SevenNet-0 (machine-learned potential) run on Mg6S5Se [No. 156], +2% biaxial strain in the (10-10) plane, other dimensions held finished: energy relative to the unstrained cell = 6.787 meV/atom, mean in-plane stress, positive in tension = 2.208 GPa
DFT-LDA run on CrSe [No. 194] (remark: not the ground state) finished: magnetic moment = 1.56 μB/atom
PBE+U run on VAg3Li4O6 [No. 146] finished: formation energy = -1.52 eV/atom
optB88-vdW run on Sn4S2SeTe [Pm] finished: lowest optical phonon at the zone centre (negative if imaginary) = 25.87 cm⁻¹
PBE+D3(BJ) run on CaGa2 [P6/mmm] finished: density of states at the Fermi level = 0.413 states/eV per atom, mean Fermi velocity = 7.669 10⁵ m/s
DFT-LDA run on NiPt2Pd [No. 47], -3.6% uniaxial strain along [010] finished: magnetic moment = 0.00 μB/atom
r2SCAN meta-GGA run on Sn2ZrHfS8, ultrathin sheet finished: lattice constant a = 3.661 Å, lattice constant b = 12.76 Å, mean distance to the nearest neighbour = 2.541 Å, height between the outermost atoms = 3.048 Å
optB88-vdW run on CdAs2SnS6, sheet finished: electron affinity = 5.02 eV
DFT-LDA run on Ga4Al3As7 [R3m] finished: formation energy = -0.40 eV/atom
revPBE run on WAsI [P-6m2] finished: density of states within about 0.2 eV of the Fermi level = 0.767 states/eV per atom
GGA-PBEsol run on AlInSc3N5 [No. 107] finished: volume = 11.0 Å³/atom
GLLB-SC run on ZnGeO2 [C2/m] finished: calculated smallest direct gap = 2.499 eV
r2SCAN+D3(BJ) run on In8TeSSe6 [No. 160], -3% biaxial strain in the (0001) plane, other dimensions held finished: hole mass (harmonic mean over directions) = 0.270 m_e
PBE+D3(BJ)+U run on CuNaSe [No. 129] (remark: without LO-TO splitting) finished: highest zone-center phonon = 197 cm-1
DFT-LDA run on GaIn2P2As [No. 44] finished: formation energy = -0.26 eV/atom
HSE06 hybrid DFT run on double perovskite MoMnBa2O6 [No. 225] finished: magnetic moment = 0.50 μB/atom
vdW-DF2 run on KTiOSe [Pmm2] finished: density of states within about 0.2 eV of the Fermi level = 0.413 states/eV per atom, mean Fermi velocity = 1.620 10⁵ m/s, spin polarisation near the Fermi level = 95.59 %, largest spin moment on one atom = 0.947 μB
rigid-ion Morse (force field) run on Cu2SrO2 [No. 141], +0.8% biaxial strain in the (001) plane (remark: doubtful: it relaxed to a cell whose proportions differ from the given one's by over 8%) finished: energy relative to the unstrained cell = 0.507 meV/atom, mean in-plane stress, positive in tension = 0.728 GPa
revPBE run on Co2Mn6CN [No. 123] (remark: doubtful: it includes the strain energy of another functional's geometry) finished: formation energy = -0.05 eV/atom
GFN1-xTB (tight binding) run on fcc Ir [No. 225] finished: longitudinal speed of sound in a polycrystal = 4.129 km/s, transverse speed of sound in a polycrystal = 2.277 km/s, elastic Debye temperature = 304.7 K [experimental value: longitudinal speed of sound 5.444 km/s (298 K, quasi-isotropic), transverse speed of sound 3050 m/s (fcc), Debye temperature 425 K (A1)]
GGA-PBE run on MgGeN2 [R3m] (remark: doubtful) finished: hole mass (harmonic mean over directions) = 0.510 m_e
GGA-PBE run on Cu4CdMg3O8 [No. 38] finished: density = 4.957 g/cm³, mean distance to the nearest neighbour = 1.997 Å, lattice constant a = 3.766 Å, lattice constant b = 8.209 Å, lattice constant c = 12.30 Å, mean distance from the Cu site to its 4 nearest neighbours = 1.997 Å
GGA-PBE run on ReTlBa2O6 [No. 225] finished: formation energy = -1.94 eV/atom
HSE06@PBE run on HfKCsF6 [No. 156] finished: calculated smallest direct gap = 9.515 eV
PET-MAD-S 1.6 (machine-learned potential) run on Bi2SnSe4 [No. 66] finished: volume = 29.3 Å³/atom
PET-OMat-S (machine-learned potential) run on CoNi2Si6 [P-3m1] finished: volume = 13.1 Å³/atom
DFT-LDA run on La4NiOS6 [P63mc] finished: magnetic moment = 0.17 μB/atom
GGA-PBEsol run on Ga2In2NAs3 [No. 6], -0.5% biaxial strain in the (100) plane finished: energy relative to the unstrained cell = 0.517 meV/atom, mean in-plane stress, positive in tension = -0.725 GPa
HSE06 hybrid DFT run on BeZrSi [No. 194], -0.75% biaxial strain in the (10-10) plane finished: calculated band gap = 0.00 eV
r2SCAN meta-GGA run on Ge2HfTiO6 [Fm-3m] finished: calculated smallest direct gap = 2.069 eV
GGA-PBE run on Sn11TlCo12Sm2 [No. 187] finished: lattice constant a = 5.413 Å, lattice constant c = 17.28 Å
PET-OMAD-S (machine-learned potential) run on Al3CuS3Te2 [P-62m] finished: elastic constant C11 = -143.6 GPa, elastic constant C12 = 265.5 GPa, elastic constant C13 = 31.04 GPa, elastic constant C33 = 66.73 GPa, elastic constant C44 = 5.77 GPa